Computed values

[DFT (r2SCAN)] VWCrRh9 (R3m): DOS at EF with SOC = 0.72 per eV per atom, cohesive energy with SOC = 5.52 eV per atom
[r²SCAN+rVV10] K2CePaSe4 (P2/m): DOS at EF with SOC = 0.44 per eV per atom
[DFT (r2SCAN)] MnPt4Sn3Sr2 (P-4m2): DOS at EF with SOC = 0.44 per eV per atom
[DFT (r2SCAN)] AgAuGa2Sr (Imm2): DOS at EF with SOC = 0.33 per eV per atom
[r²SCAN+U] Ni3O6Pt (R3): DOS at EF with SOC = 0.21 per eV per atom
[DFT (r2SCAN)] Sc4GaSbN (Cmcm): DOS at EF with SOC = 0.57 per eV per atom
[DFT (r2SCAN)] Pd3PtSr4 (Pmm2): DOS at EF with SOC = 0.23 per eV per atom
[DFT (r2SCAN)] FePd2Pt2Rh (Pmc2_1): DOS at EF with SOC = 0.81 per eV per atom
[DFT (r2SCAN)] MoPd4Pt4 (I4/mmm): DOS at EF with SOC = 1.00 per eV per atom
[r²SCAN+U+rVV10] Cl12Cu5Ir (C2/m): DOS at EF with SOC = 0.28 per eV per atom
[DFT (r2SCAN)] PTeTi (Immm): DOS at EF with SOC = 0.08 per eV per atom
[DFT (r2SCAN)] CrFe3Sb4 (P-3m1): DOS at EF with SOC = 0.55 per eV per atom
[DFT (r2SCAN)] CaPdPtY (F-43m): DOS at EF with SOC = 0.49 per eV per atom
[DFT (r2SCAN)] Ca4PdAu (C2/c): DOS at EF with SOC = 0.54 per eV per atom
[DFT (r2SCAN)] GeIrSiY2 (C2/m): DOS at EF with SOC = 0.41 per eV per atom
[DFT (r2SCAN)] Au4CuMn (P4/mmm): DOS at EF with SOC = 0.30 per eV per atom
[r²SCAN+rVV10] Cu2SnTe3 (Fdd2): DOS at EF with SOC = 0.08 per eV per atom
[DFT (r2SCAN)] Hf2Pd3Ag (P4mm): DOS at EF with SOC = 0.30 per eV per atom
[DFT (r2SCAN)] Pt9In2Ga (P4/mmm): DOS at EF with SOC = 0.65 per eV per atom
[DFT (r2SCAN)] Ca3In3NiSn2 (P-62m): DOS at EF with SOC = 0.28 per eV per atom
[DFT (r2SCAN)] Au5In2Pd (Pbam): DOS at EF with SOC = 0.34 per eV per atom
[DFT (r2SCAN)] Rh2SnTi2 (P4/mbm): DOS at EF with SOC = 0.23 per eV per atom
[DFT (r2SCAN)] CrMo6W (P4/mmm): DOS at EF with SOC = 0.49 per eV per atom
[DFT (r2SCAN)] EuMoO6Ra2 (Fm-3m): DOS at EF with SOC = 0.35 per eV per atom
[DFT (r2SCAN)] Au4Cu2Sr3 (C2/m): DOS at EF with SOC = 0.36 per eV per atom
[DFT (r2SCAN)] Sr2PtGe3 (Fmmm): DOS at EF with SOC = 0.34 per eV per atom
[DFT (r2SCAN)] Au8SrZn4 (I4/mmm): DOS at EF with SOC = 0.31 per eV per atom
[DFT (r2SCAN)] IrTa5W4 (P4/mmm): DOS at EF with SOC = 0.52 per eV per atom, cohesive energy with SOC = 7.65 eV per atom
[DFT (r2SCAN)] CaIrNiP2 (I-4m2): DOS at EF with SOC = 0.57 per eV per atom, cohesive energy with SOC = 4.81 eV per atom
[r²SCAN+rVV10] K4Pu3Se8Th (R-3m): DOS at EF with SOC = 0.60 per eV per atom
[DFT (r2SCAN)] B6Ni21W2 (Fm-3m): DOS at EF with SOC = 0.53 per eV per atom, cohesive energy with SOC = 5.33 eV per atom
[DFT (r2SCAN)] Hf6ZrTi (Amm2): DOS at EF with SOC = 0.69 per eV per atom, cohesive energy with SOC = 5.77 eV per atom